Simulation summary

## RuNiAl6(11-20) slab [P-6m2], 4.2 Å thin film
DFT (r2SCAN) results
density of states within about 0.2 eV of the Fermi level: 0.327 states/eV per atom